First-principles data

formula & symmetry & theory & cell volume per atom [Å³ per atom] \\
\hline
ordered SnZr₀.₅Ti₀.₅S₂Se₂ & C2/m & r2SCAN+D3(BJ)-ATM & 24.0 \\